Computed values

According to DFT-PBEsol, BaCN2 [R-3m] has a mass density of 4.65 g/cm³. In the lab, BaCN2 (orthorhombic, Pn21a or Pnma) shows a density of 3.11 g/cm³ (single crystal, X-ray density, X-ray diffraction).
According to DFT (r2SCAN), CaWN2 [P63/mmc] has a mass density of 9.32 g/cm³, an energy above the convex hull of competing phases of -80 meV per atom and a cohesion energy of 6.00 eV atom⁻¹.
At the DFT-PBE level, Li2MgGa [F-43m] shows a mass density of 2.57 g/cm³, an energy above the convex hull of competing phases of -13 meV per atom, a cohesion energy of 2.08 eV atom⁻¹ and a total density of states (TDOS) at E_F of 0.29 per eV per atom.
According to DFT (r2SCAN), Na2CdSn [P6_3/mmc] has a mass density of 4.23 g/cm³, an energy above the convex hull of competing phases of -62 meV per atom, a cohesion energy of 1.90 eV atom⁻¹ and a total density of states (TDOS) at E_F of 0.06 per eV per atom.
At the r²SCAN+D4 level, AuSbTe [C2/m] shows a mass density of 9.51 g/cm³, an energy above the convex hull of competing phases of 26 meV per atom and a total density of states (TDOS) at E_F of 0.30 per eV per atom.
At the DFT (r2SCAN) level, Cd6Ti6O17(TeO3) [P1] shows a mass density of 5.93 g/cm³, an energy above the convex hull of competing phases of 73 meV per atom and a cohesion energy of 5.18 eV atom⁻¹.
According to DFT (r2SCAN), NiAs-type ScTe [P6_3/mmc] has a mass density of 5.58 g/cm³, a cohesion energy of 4.49 eV atom⁻¹ and a total density of states (TDOS) at E_F of 0.69 per eV per atom. When it is measured, the density is 5.65 g/cm³ (hexagonal, 298 K).
According to DFT (r2SCAN), Pt2ZnGe2 [P-3m1] has a mass density of 11.89 g/cm³, an energy above the convex hull of competing phases of 133 meV per atom, a cohesion energy of 4.45 eV atom⁻¹ and a total density of states (TDOS) at E_F of 0.43 per eV per atom.
At the r²SCAN+rVV10 level, LiLa3S4 [Pm-3m] shows a mass density of 4.68 g/cm³, an energy above the convex hull of competing phases of 24 meV per atom, a cohesion energy of 5.61 eV atom⁻¹ and a total density of states (TDOS) at E_F of 0.27 per eV per atom.
According to DFT (r2SCAN), YScS2 [R-3m] has a mass density of 4.24 g/cm³, an energy above the convex hull of competing phases of 21 meV per atom, a cohesion energy of 5.69 eV atom⁻¹ and a total density of states (TDOS) at E_F of 0.49 per eV per atom.
At the DFT (r2SCAN) level, Na2Pt [I4/mcm] shows a mass density of 5.85 g/cm³, an energy above the convex hull of competing phases of 18 meV per atom, a cohesion energy of 2.81 eV atom⁻¹ and a total density of states (TDOS) at E_F of 0.33 per eV per atom.
According to DFT (r2SCAN), calcite-type ScBO3 has a mass density of 3.44 g/cm³, an energy above the convex hull of competing phases of -18 meV per atom and a cohesion energy of 7.02 eV atom⁻¹. Experimentally, it has a density of 3.45 g/cm³ (calcite type).